Formula	Space group	Method	Energy of mixing from InAs and InSb in the F-43m structure [meV/atom]
ordered InSb₀.₅As₀.₅	P-4m2, tetragonal	LDA	21.12